1. single Sn adatom at a square-microfacet (A-type) step on the Ni(111) surface: transition-state theory on r²SCAN+rVV10 with RPBE's prefactor (remark: this method missed its lab check on barriers; the prefactor is assumed, and may be tenfold off) step-down rate per path via exchange with a step-edge atom at 25 °C 350 s⁻¹, step-down rate per path via exchange with a step-edge atom at 100 °C 29000 s⁻¹, step-down rate per path via exchange with a step-edge atom at 250 °C 4.3e+06 s⁻¹, step-down rate per path via exchange with a step-edge atom at 400 °C 7e+07 s⁻¹
2. reaction Co(tmeda)Cl2* → CoCl2* + tmeda* on Co/Si-terminated CoSi(100) precovered with 14.1 Si per nm², 1.56 nm² cell, tmeda: tetramethylethylenediamine: rev-vdW-DF2 (remark: this method missed its lab check on clean surfaces' barriers; the surface itself rearranges; an adsorbed state may be short-lived; a lower path, on which other bonds change too, may exist; only an estimate, as no saddle converged; further bonds break past the saddle) forward barrier E_a,fwd, referenced to the adsorbed reactant 0.85 eV
3. reactant complex of the gas-phase ligand exchange Al(CH3)2Cl + Si(CH3)3(N(CH3)2) → Al(N(CH3)2)(CH3)Cl + Si(CH3)4, spin multiplicity 1: ωB97X-D3(BJ) Al-C internuclear distance for the bond broken in going from reactants to products 1.96 Å, Mayer bond order of the Al–C bond broken in the reaction 1.10, Si-N internuclear distance for the bond broken in going from reactants to products 1.83 Å, Mayer bond order of the Si–N bond broken in the reaction 0.82, separation of the aluminum and nitrogen atoms between which the reaction forms a bond 2.04 Å, Mayer bond index of the Al-N bond that the reaction creates 0.49
4. amorphous InGaZnO₄ surface model (OH coverage = 6.9 nm⁻²), band of the O-H stretch of weakly hydrogen-bonded OH bonded to two Zn (one mode per cell) at the reacting site after the step O-H* + O-MoO2Cl* → (O)2MoO2* + HCl (earlier: MoO2Cl2 binds at O-H and loses Cl as HCl), lateral cell size 1.2 nm²: r²SCAN+rVV10 (remark: not checked against measurements; one small patch, and a learned potential made the glass; the product may have lower forms) infrared intensity per cell for polarization perpendicular to the surface 11 km/mol
5. amorphous In-Ga-O with In:Ga = 2:1, O atom (bonded to 3 In and 1 Ga; 2.65 Å from the defect) at interstitial H (charge +1; as a hydroxyl; nearest metals In at 2.5 Å, In at 2.5 Å, In at 2.8 Å, In at 3.0 Å and In at 3.1 Å): HSE06 on r²SCAN geometries (remark: such values missed their lab check; a learned potential made the glass) C_Q(¹⁷O) 2.55 MHz
6. amorphous oxide with a metal composition of In:Ga:Zn = 4:1:1, Zn atom (bonded to 4 O; 3.85 Å from the defect) at interstitial H (charge -1; as H on metal; nearest metals In at 1.8 Å, Zn at 2.0 Å, In at 2.6 Å, Ga at 3.0 Å and Ga at 3.2 Å): HSE06 on r²SCAN geometries (remark: such values missed their lab check; a learned potential made the glass; usually not the lowest form at this charge) ⁶⁷Zn quadrupole coupling constant (C_Q) 23.8 MHz
7. ZB GaAs, Ar interstitial defect, most stable configuration on the diffusion path: PBEsol (remark: the same calculation in r2SCAN missed its lab check) relaxation volume in charge state 0 27.4 Å³
8. extra hydrogen atom in an interstitial position near the boundary between Al₂O₃ (amorphous) and MoS₂ (monolayer), 0.1 Å deep on the ML MoS₂ side of interface 2, +1 charge state bonded to 1 O, -1 charge state bonded to 1 Al: r²SCAN+rVV10 (remark: one site in one model; one charge is only metastable; includes a wider rearrangement of the stack; not converged with the cell's size; its depth differs with its charge; the same calculation in HSE06 missed its lab check) +1/0 transition energy above the valence-band top of single-layer MoS₂ 4.94 eV
9. amorphous In-Zn-O with In:Zn = 2:1, In atom (bonded to 5 O; to 6 O without the defect; 2.36 Å from the defect) at an O vacancy with one H 3.1 Å away (charge -1; as H on metal; the missing O was bonded to 3 In; the metals nearest to the vacant site are In at 1.5 Å, In at 2.1 Å, In at 2.4 Å, Zn at 2.4 Å and In at 3.6 Å): r2SCAN (remark: not checked against measurements; a learned potential made the glass; it may ionize in a larger cell; metals trap two of the electrons, and in HSE06 such forms are almost never as stable as charge +1; includes a lasting rearrangement of the glass; without the cell's charged background, about 0.2 eV higher per unit of positive charge; with the core hole its sign may differ) initial-state chemical shift of the In 1s binding energy from its mean in the defect-free film 0.43 eV, initial-state contribution to the In 1s binding energy shift, referenced to the same atom with no defect present 0.74 eV
10. Al2O3 on In0.5Ga0.5As(110), Al atom (bonded to 1 F at 1.79 Å, 3 O at 1.83 to 1.90 Å and 1 As at 2.51 Å; bonded to the added F; 1.6 Å into the amorphous Al2O3 from the interface) at an As dangling bond (backed by two Ga and one In) with added F (charge -2; 0.7 Å into the amorphous Al2O3 from the interface) in a stack: PBEsol ΔSCF on HSE06 geometries (remark: atoms' shifts narrowly missed their lab check; one small model of the interface; the alloy is an ordered stand-in; the passivant doesn't stay bonded at the defect; the defect has rebonded away from its first site; the frozen core made Al's shifts 12% off in test molecules) E_B − ⟨E_B⟩ for Al 2p (average taken inside the amorphous Al₂O₃ without the defect) -1.34 eV, initial-state term of the Al 2p XPS chemical shift, measured from the mean peak position within the amorphous Al₂O₃ layer of the model without the defect -0.76 eV, final-state relaxation component of the aluminum 2p photoemission shift from the average line inside the amorphous Al₂O₃ before the defect is introduced -0.58 eV
11. amorphous SiBCN with 8% H (modelled as Si28B24N54C8H10), reaction B-N + CH3OH → B-OCH3 + H-N of one molecule with one B-N bond, at one 1.45 Å bond picked for a low transition state, with the attacked B bonded to 3 N, and the leaving N to 1 H and 2 B at angles of 104° and 118° to the bond: PBE0-D3(BJ) on r²SCAN+rVV10 geometries (remark: barely checked against measurements; the glass is a bond-switching model; this glass's gap and easiest reactions may be those of defects; probably about 0.2 eV too low, to judge by coupled cluster on molecules; the attacked bond doesn't fully break) TS energy (relative to the isolated molecule and bare glass) -0.77 eV
12. initially pristine (101̄0) surface of β-Si₃N₄ in which 3.0 nitrogen atoms per nm² have each been exchanged for 3 Br, lateral cell area of 1.32 nm²: r²SCAN+rVV10 (remark: a rebuilt layer, which a real surface needn't reach; from a provisional projection; this coverage is unstable against its neighbours, or a lower structure was missed) baseline mean ICOHP per surviving Si–N back bond, prior to modification, surface Si that goes on to bond 1 added Br -9.72 eV, final-state average ICOHP of the unbroken back bonds to N of surface Si atoms having 1 added Br neighbors -7.73 eV
13. amorphous In-Ga-O with In:Ga = 1:5, O atom (bonded to 3 Ga; 3.61 Å from the defect) at an O vacancy with two H 3.9 and 4.1 Å away (charge 0; as two H on metals; the missing O was bonded to 3 Ga; the metals nearest to the vacant site are Ga at 2.1 Å, Ga at 2.1 Å, Ga at 2.8 Å, Ga at 2.9 Å and Ga at 2.9 Å): LAK on r²SCAN geometries (remark: such values missed their lab check; a learned potential made the glass; includes a lasting rearrangement of the glass) C_Q(¹⁷O) 5.84 MHz
14. amorphous In-Zn oxide (In:Zn = 1:5), O atom (bonded to 1 In and 3 Zn; 3.59 Å from the defect) at an O vacancy (charge +2; the missing O was bonded to 4 Zn; nearest metals Zn at 1.9 Å, Zn at 2.2 Å, Zn at 2.5 Å, Zn at 2.5 Å and Zn at 3.3 Å): HSE06 on r²SCAN geometries (remark: such values missed their lab check; a learned potential made the glass) C_Q(¹⁷O) -2.31 MHz
15. otherwise clean Si(001)-2×1 with rebonded SB steps, reaction BH2* → BH* + H* (decomposition of an adsorbed fragment; the group's H moves to a surface Si atom that is three or more bonds from its site, and its B atom bonds to a surface Si atom that is two bonds from its site) at two neighbouring rebonded atoms at a step's foot (Si-BH2 and Si-H), 4.73 nm² cell: transition-state theory on HSE06-D3(BJ)//r²SCAN+rVV10 (remark: r2SCAN+rVV10 missed its lab check on barriers; a bare dimer is flat rather than buckled in some state; a spin crossing wasn't calculated; its electronic state is in doubt; the steps were kept buckled, though a level form with spins is lower in some methods; the surface rearranged as it relaxed) log k (base 10, s⁻¹), 400 °C -1.1, log k (base 10, s⁻¹), 600 °C 2.2, log k (base 10, s⁻¹), 800 °C 4.3, log k (base 10, s⁻¹), 1000 °C 5.8
16. β-Ga2O3 (space group C2/m), Ce on Ga's site, octahedral Ga site, charge +1: HSE06 (partly with r²SCAN force constants) + T-matrix (remark: not checked against measurements; the defect's scattering is probably a little low; a charged defect's resonance can depend on the cell's size) f_res,min from the phonon scattering phase shifts, sharp or broad resonance 1.8 THz
17. wurtzite GaN (space group P63mc), Na on Ga's site, charge +1, 3 unpaired electrons, no free-carrier scattering, averaged over directions: r²SCAN + T-matrix and Boltzmann transport (remark: this method missed its lab check on dopants that give free carriers; the defect's scattering is probably a little low; leaves out scattering by the defect's spin or reorientation; the change in the bonds probably reaches beyond the atoms calculated; rough, as it's largely extrapolated to long waves; sensitive to a small gap between the defect's levels) lattice part of the thermal conductivity at 300 K with 1 × 10²¹ defects per cm³ 25.1 W/(m·K)
18. amorphous In-Ga-O with In:Ga = 1:2, O atom (bonded to 3 Ga at 1.84 to 1.90 Å), pristine structure from quench run 4: r²SCAN with semicore states (remark: such values missed their lab check; a learned potential made the glass) C_Q(¹⁷O) 5.13 MHz
19. gas-phase oxidative-addition pathway from MoI₄ + Si₂H₆ to Mo(SiH₃)₂I₄: ωB97X-D3(BJ) (remark: a species has a lower, rearranged form) Si–Si distance of the broken bond in the product 2.92 Å, product-state Si–Si bond order from Mayer analysis (bond broken in the reaction) 0.10, new Mo–Si bond length in the product 2.56 Å, product Mayer bond order for the newly created Mo–Si bond 0.80, Hirshfeld charge on Mo in the product 0.32 e
20. α-Al₂O₃ (space group R3̄c, no. 167), Au atom occupying an Al lattice site, charge +1, spin 1/2, about C1 symmetry, nucleus: O with 3 Al at 1.87 to 2.02 Å and 1 Au at 1.98 Å, 1.98 Å from the atom with the most spin: DD-PBE0 on HSE06 geometries ¹⁷O isotropic hyperfine coupling constant -12.4 MHz, anisotropic part b of the ¹⁷O hyperfine interaction (A∥ = a_iso + 2b) -5.73 MHz, ¹⁷O quadrupolar coupling constant C_Q -7.81 MHz, N↑ − N↓ in the atom's Voronoi cell 0.027 electrons
21. bixbyite In₂O₃ (space group Ia3̄, no. 206), Co atom occupying an In lattice site, charge -1, spin 3/2, on the In site with 6 O at a mean 2.19 Å, about C2 symmetry, nucleus: In with 6 O at 2.11 to 2.25 Å, 3.83 Å from the atom with the most spin, mean of 2 alike: DD-PBE0 on HSE06 geometries (remark: rough, as it's sensitive to the k-mesh; the isotropic part lacks core polarization) Fermi contact hyperfine parameter a of ¹¹⁵In 8.17 MHz, ¹¹⁵In dipolar hyperfine coupling T (A∥ = A_iso + 2T) 0.51 MHz
22. amorphous Ga-Zn-O with Ga:Zn = 1:2, O atom (neighbours Ga at 1.82 Å (which has 4 O), Ga at 1.89 Å (4 O), Zn at 2.00 Å (4 O)), no defects, quench #5, broadening = 1 eV, energy calibrated to expt. ZnO peak: r²SCAN with half a core hole (remark: such values missed their lab check; a learned potential made the glass) oxygen K-edge photoabsorption onset (defined by σ reaching 0.25 Mb) 532.53 eV, centroid energy of the O K-edge absorption spectrum between 528 and 548 eV 539.12 eV, O K-edge XANES peak energy (peak 1 of 3) 536.2 eV, hν at the 2nd of 3 O K-edge absorption maxima 540.4 eV, position of the 3rd of 3 oxygen K-edge X-ray absorption peaks 544.0 eV
23. F_i defect in amorphous In-Ga-Zn oxide, cation ratio In:Ga:Zn = 1:1:2, Fermi level at the conduction band edge, relative to ½F₂: HISS (remark: a learned potential made the glass; not checked against measurements) formation energy standard deviation among defect sites, charge -1 0.35 eV
24. hydroxylated (1̄11) surface of monoclinic ZrO₂ with 4.5 bridging OH groups per nm², Mo atom (bonded to O and 4 Cl, and to 2 O of the surface) of intact adsorbed MoOCl4, surface coverage 0.75 nm⁻²: r²SCAN on r²SCAN+rVV10 geometries (remark: a bond of the surface opens; less sure, as electrons probably drifted into a level that the hole pulls down) net Bader charge of the core-ionized molybdenum atom, core-hole charge included 2.11 e, increase in the adsorbate's Bader electron population with the core hole (an overestimate of the charge transfer) 0.51
25. the gas-phase ligand exchange GeCl4 + GeH4 → GeHCl3 + GeH3Cl: PBE0-D3(BJ)//ωB97X-D3(BJ) (remark: not checked against measurements) ΔH_rxn at 298 K -6.9 kJ mol⁻¹
26. reaction CH₃CH₂I* → CH₂CH₂I* + H* on Ru(0001) precovered with 1.3 COD per nm², 1.59 nm² cell, cod: 1,5-cyclooctadiene: harmonic transition-state theory on RPBE//rev-vdW-DF2 (remark: any barrier to entering the layer is left out; the saddle is mainly another motion than the bond's breaking; may be too fast, as any rise to the separated fragments isn't counted; a reactant or product has no intact minimum; further bonds break past the saddle) base-10 logarithm of the reaction probability per incident gas molecule at 300 °C, if not blocked by the layer -2.5
27. monoclinic HfO₂, La atom occupying a Hf lattice site paired with a Si atom occupying a Hf lattice site, charge 0, spin 1/2, about C1 symmetry, nucleus: Hf with 7 O at 2.01 to 2.33 Å, 2.11 Å from the atom with the most spin: r²SCAN on HSE06 geometries (remark: a lower, rearranged state exists; the isotropic part lacks core polarization) isotropic hyperfine coupling constant of ¹⁷⁷Hf -12.8 MHz, dipolar ¹⁷⁷Hf hyperfine coupling constant T (A∥ = a_iso + 2T) 0.49 MHz
28. cubic RuTi (space group Pm3̄m, no. 221), vacancy-mediated Ca diffusion, starting from Ca_Ru + V_Ru, lowest-energy pair with Ca moved to the Ti site: r2SCAN (remark: not checked against measurements; a structure wasn't relaxed in its final electronic state; may not be converged with the cell's size; the host rearranges differently round the pair and the lone vacancy) E_b(solute–vacancy), with E_b > 0 for attraction 0.38 eV
29. bimolecular gas-phase abstraction step O + Si(OCH₃)₄ → Si(OCH₂)(OCH₃)₃ + OH: PBE0-D3(BJ)//ωB97X-D3(BJ) (remark: the same calculation in ωB97M-V missed its lab check on activation energies) ΔH‡(298 K) relative to separated reactants on the triplet surface -16.4 kJ mol⁻¹
30. amorphous Ga-Zn-O with Ga:Zn = 1:1, O atom (bonded to 2 Ga and 1 Zn; to 2 Ga and 2 Zn without the defect; 3.69 Å from the defect) at an O vacancy (charge +2; the missing O was bonded to 2 Ga and 1 Zn; nearest metals Zn at 2.1 Å, Ga at 2.1 Å, Ga at 2.5 Å, Ga at 3.1 Å and Ga at 3.7 Å): r2SCAN (remark: such values missed their lab check; a learned potential made the glass; includes a lasting rearrangement of the glass; the sign means little, as η is near 1) C_Q(¹⁷O) 5.08 MHz, EFG tensor asymmetry 0.91
31. bare tetragonal SrTiO3(001), SrO-ended, ordered monolayer of the carboxylic acid C11H5F17O2 (R-COOH → RCOO* + H*, R = 1H,1H,2H,2H-perfluorodecyl, H* on a surface anion): r²SCAN+rVV10 on rev-vdW-DF2 geometries (remark: this kind of calculation missed its lab check) packing density with the lowest energy per molecule among 1.65, 2.2 and 3.3 1.65 molecules/nm²
32. interstitial H near the HfO₂–GaAs(001) interface (Ga-terminated GaAs), 0.7 Å into the amorphous HfO2 from interface 2, the lower cation-terminated (001) face of GaAs against HfO2, bonded to 1 O at charge +1, bonded to 1 O at charge -1: HSE06 (remark: one site in one model; the H stays a proton, with its electrons on the stack's own atoms) integrated spin density in charge state 0 1 μ_B, H–O bond length, the shortest bond of the H atom, in charge state 0 0.967 Å, IAO partial charge on H (charge state 0) 0.39 e, max. Hirshfeld spin per atom (Ga, q = 0) 0.24 μ_B